DFT results

MACE-MPA-0 (machine-learned potential) run on B2 PdMn, neutral missing Pd atom, 32-atom host supercell, Pd-rich regime finished: formation enthalpy = 2.01 eV
rev-vdW-DF2 run on MoWSTe3 (space group P3m1, trigonal), neutral Mo antisite on the S site, 24-atom host supercell, chemical potentials taken from the elemental phases finished: formation enthalpy = 5.07 eV
MACE-MPA-0 (machine-learned potential) run on rhombohedral NbKO3 (space group R3m, rhombohedral), neutral missing O atom, 35-atom host supercell, chemical potentials taken from the elemental phases finished: formation enthalpy = 4.19 eV
DFT (PBE) run on Cd2BaSb2 (space group P-3m1, trigonal), neutral missing Cd atom, 30-atom host supercell, chemical potentials taken from the elemental phases finished: formation enthalpy = 1.65 eV
PET-OMat-S+D3(BJ) (machine-learned potential) run on BiSb3SeTe5 (space group Cm), neutral Sb interstitial, 30-atom cell, from the pure elements finished: formation enthalpy = 1.63 eV
DFT (PBEsol) run on AlGaN2 (space group P3m1, trigonal), neutral Al antisite on the Ga site, 36-atom host supercell, chemical potentials taken from the elemental phases (remark: doubtful: it includes the strain energy of another functional's geometry) finished: formation enthalpy = -1.86 eV
DFT (r2SCAN) run on NbYO4 (space group P21, monoclinic), neutral missing O atom (site 1 of 4), 24-atom host supercell, chemical potentials taken from the elemental phases finished: formation enthalpy = 5.82 eV
PET-OMat-S (machine-learned potential) run on defect chalcopyrite Ga2ZnTe4, neutral missing Ga atom (site 2 of 2), 35-atom host supercell, chemical potentials taken from the elemental phases finished: formation enthalpy = 2.06 eV
DFT (PBE) run on Li2Zn2GaSb (space group Pm), neutral Ga-on-Sb antisite (next to 6 Li and 5 Zn), 36-atom cell, from the pure elements finished: formation enthalpy = 0.42 eV
DFT (PBEsol) run on Ga2AlAs3 (space group Cm), neutral Al-on-Ga antisite, 30-atom cell, from the pure elements finished: formation enthalpy = -0.24 eV
PBE+D3(BJ) run on WMoS4 (space group P-6m2), neutral W-on-Mo antisite, 24-atom cell, from the pure elements finished: formation enthalpy = 0.14 eV
optB88-vdW run on MoSSe (space group P-6m2, hexagonal), neutral missing S atom, 24-atom host supercell, chemical potentials taken from the elemental phases finished: formation enthalpy = 3.45 eV
PET-OMat-S (machine-learned potential) run on ZrSiS (space group P4/nmm, tetragonal), neutral B at an interstitial site, 24-atom host supercell, chemical potentials taken from the elemental phases finished: formation enthalpy = 2.95 eV
DFT (PBEsol) run on ilmenite-type MnGeO3 (space group R-3), neutral H interstitial, 40-atom cell, from the pure elements finished: formation enthalpy = 1.85 eV
DFT (PBE) run on AlGa2InO6 (space group R3, rhombohedral), neutral Li at an interstitial site, 40-atom host supercell, chemical potentials taken from the elemental phases finished: formation enthalpy = 0.48 eV
DFT (r2SCAN) run on SnPbTe2 (space group P-1, triclinic), neutral missing Pb atom, 32-atom host supercell, chemical potentials taken from the elemental phases (remark: doubtful: it includes the strain energy of another functional's geometry) finished: formation enthalpy = 1.34 eV
DFT (LDA) run on rock-salt ZrN, neutral missing N atom, 32-atom host supercell, N-rich regime (remark: doubtful: it includes the strain energy of another functional's geometry) finished: formation enthalpy = 3.99 eV
SevenNet-0+D3(BJ) (machine-learned potential) run on alpha-cristobalite SiO2 (space group P41212), neutral O vacancy, 24-atom cell, Si-rich finished: formation enthalpy = 1.10 eV
vdW-DF-cx run on SiC7 (space group P-42m, tetragonal), neutral missing Si atom, C-rich chemical potentials, 32 atoms per supercell, biaxial ε_∥ = +0.8% in (001) (remark: doubtful: it includes the strain energy of another functional's geometry) finished: formation enthalpy = 8.10 eV
DFT (PBE) run on SiGe7 (space group Amm2, orthorhombic), neutral Si antisite on the Ge site (site 2 of 5), 32-atom host supercell, Si-rich regime finished: formation enthalpy = 0.09 eV
PET-OMAD-S (machine-learned potential) run on Ti3CN2 (space group P-3m1), neutral Ti vacancy (next to 3 C and 3 N), 24-atom cell, from the pure elements finished: formation enthalpy = 5.89 eV
DFT (LDA) run on MoTi4N5 (space group C2/m, monoclinic), neutral missing N atom (next to 2 Mo and 4 Ti), 30-atom host supercell, chemical potentials taken from the elemental phases (remark: doubtful: it includes the strain energy of another functional's geometry) finished: formation enthalpy = 2.72 eV
PET-OMat-S+D3(BJ) (machine-learned potential) run on CdZn5S6 (space group P3m1), neutral S vacancy (site 6 of 6), 36-atom cell, from the pure elements finished: formation enthalpy = 3.98 eV
PET-OMat-S (machine-learned potential) run on ZnGaInO4 (space group R3m, rhombohedral), neutral Ga antisite on the In site, 28-atom host supercell, chemical potentials taken from the elemental phases finished: formation enthalpy = -0.14 eV